First-principles data

crystal  space group  method  result
Ba$_2$Mn$_5$Ge$_4$  #12  r²SCAN  distance between the nearest manganese and germanium atoms 2.49 Å; distance between nearest manganese atoms 2.63 Å; distance between the nearest barium and germanium atoms 3.38 Å
BaSr2Y6O12  P-6  r²SCAN  distance between the nearest yttrium and oxygen atoms 2.22 Å; distance between the nearest strontium and oxygen atoms 2.54 Å; distance between the nearest barium and oxygen atoms 2.79 Å
CaY2Pt2  P4/mbm  r²SCAN  distance between the nearest yttrium and platinum atoms 3.00 Å; distance between the nearest calcium and platinum atoms 3.04 Å
CaY$_5$Bi$_6$  #12  r2SCAN+rVV10  distance between the nearest yttrium and bismuth atoms 3.13 Å; distance between the nearest calcium and bismuth atoms 3.19 Å
MoCrCoIr  #47  r²SCAN  distance between the nearest cobalt and iridium atoms 2.63 Å; distance between the nearest molybdenum and chromium atoms 2.63 Å
La$_3$Rh$_4$Ga$_2$  #12  r²SCAN  distance between the nearest rhodium and gallium atoms 2.54 Å; distance between the nearest lanthanum and rhodium atoms 2.81 Å
Pt$_2$InGa  #11  r²SCAN  distance between the nearest platinum and gallium atoms 2.53 Å; distance between the nearest platinum and indium atoms 2.77 Å
Ag$_2$Ga  #63  r²SCAN  distance between the nearest silver and gallium atoms 2.85 Å
Fr$_2$RbMoF$_6$  #225  r2SCAN+U  distance between the nearest molybdenum and fluorine atoms 2.07 Å; distance between the nearest rubidium and fluorine atoms 2.68 Å; distance between the nearest francium and fluorine atoms 3.37 Å
BaAg$_9$Zn$_3$  #12  r²SCAN  distance between the nearest silver and zinc atoms 2.66 Å; distance between nearest zinc atoms 2.66 Å; distance between nearest silver atoms 2.82 Å; distance between the nearest barium and silver atoms 3.40 Å
Fe$_2$(SeO$_3$)$_3$·H$_2$O  #14  r2SCAN+U  distance between the nearest hydrogen and oxygen atoms 0.97 Å; distance between the nearest selenium and oxygen atoms 1.69 Å; distance between the nearest iron and oxygen atoms 1.95 Å
Ta$_6$Rh$_5$Pt  #71  r²SCAN  distance between the nearest tantalum and rhodium atoms 2.77 Å; distance between the nearest tantalum and platinum atoms 2.82 Å
BiScO$_3$  #148  r²SCAN  distance between the nearest scandium and oxygen atoms 2.09 Å; distance between the nearest bismuth and oxygen atoms 2.31 Å
VRhPt  #38  r²SCAN  distance between the nearest vanadium and rhodium atoms 2.42 Å; distance between the nearest vanadium and platinum atoms 2.64 Å
Sr3Ir4Si4  Immm  r²SCAN  distance between the nearest iridium and silicon atoms 2.37 Å; distance between the nearest strontium and iridium atoms 3.17 Å; distance between the nearest strontium and silicon atoms 3.21 Å
AgAu$_5$Al$_2$  #71  r²SCAN  distance between the nearest gold and aluminum atoms 2.52 Å; distance between the nearest silver and gold atoms 3.01 Å